Computed values

Calculations on Pb2ZrTiO6 (space group Pmm2) with r2SCAN meta-GGA yield a cell parameter a of 4.031 angstrom, a b of 7.977 angstrom and a c-axis length of 4.296 angstrom.

Calculations on LaSnSe (space group No. 129) with r2SCAN meta-GGA yield a cell parameter a of 4.222 angstrom and a c-axis length of 9.643 angstrom.

Calculations on RhCo (space group No. 141) with DFT (PBEsol) yield a cell parameter a of 3.619 angstrom, a c-axis length of 7.348 angstrom, a theoretical density of 11.17 g cm⁻³, an average nearest-neighbour interatomic distance of 2.559 angstrom and a minimum atomic pair distance r_min of 2.559 angstrom.

Calculations on Cu₂GeS₃ (space group No. 36) with HSE06 hybrid DFT yield a cell parameter a of 11.19 angstrom, a b of 6.498 angstrom, a c-axis length of 6.166 angstrom, a theoretical density of 4.386 g cm⁻³, an average nearest-neighbour interatomic distance of 2.244 angstrom and a minimum atomic pair distance r_min of 2.187 angstrom. In the lab, Cu2GeS3 (β, cubic, F-43m) shows a density of 4.36 g/cm³ (experimental).

With r2SCAN meta-GGA, we obtain for nitrogen replacing oxygen (N_O) (3-fold site) in V₂O₅ (space group No. 12) (site fraction 1/20) a cell parameter a of 11.54 angstrom, a b of 3.573 angstrom, a c-axis length of 4.293 angstrom, a mean distance between the dopant and its 3 nearest neighbours of 1.963 angstrom and a volume change per atom of -0.873 %.

Calculations on zinc replacing indium (ZnIn) in AuCuIn₂Te₄ (space group No. 121) (site fraction 1/8) with r2SCAN meta-GGA yield a cell parameter a of 6.328 angstrom, a c-axis length of 12.49 angstrom, a mean distance between the dopant and its 4 nearest neighbours of 2.669 angstrom and a volume change per atom of -1.942 %.

Calculations on Zr4GaC3 (space group P63/mmc) with r2SCAN meta-GGA yield a cell parameter a of 3.348 angstrom and a c-axis length of 24.83 angstrom.

Calculations on Fe₆BGe₂ (space group No. 189) with DFT (PBEsol) yield a cell parameter a of 6.225 angstrom and a c-axis length of 2.942 angstrom.

With r2SCAN meta-GGA, we obtain for W3Mo13 (space group Amm2) a cell parameter a of 6.307 angstrom, a b of 8.920 angstrom and a c-axis length of 8.921 angstrom.

With DFT (PBEsol), we obtain for nitrogen replacing oxygen (NO) (site 4 of 4) in MgMn₄O₈ (space group No. 5) (site fraction 1/16) a cell parameter a of 9.523 angstrom, a b of 5.508 angstrom, a c-axis length of 6.307 angstrom, a mean distance between the dopant and its 4 nearest neighbours of 1.957 angstrom and a volume change per atom of -0.731 %.

With r²SCAN+D3(BJ), we obtain for arsenic replacing selenium (AsSe) (site 3 of 4) in ordered TiW₀.₅Mo₀.₅Se₄ (space group No. 44) (site fraction 1/16) a cell parameter a of 3.394 angstrom, a b of 25.28 angstrom, a c-axis length of 5.880 angstrom, a mean distance between the dopant and its 3 nearest neighbours of 2.513 angstrom and a volume change per atom of -0.973 %.

With r2SCAN meta-GGA, we obtain for germanium replacing phosphorus (GeP) (next to 1 Ga and 3 In) in ordered In₀.₈Ga₀.₂P₀.₄As₀.₆ (space group No. 1) (site fraction 1/6) a cell parameter a of 4.180 angstrom, a b of 5.957 angstrom, a c-axis length of 11.17 angstrom, a mean distance between the dopant and its 4 nearest neighbours of 2.549 angstrom and a volume change per atom of 0.760 %.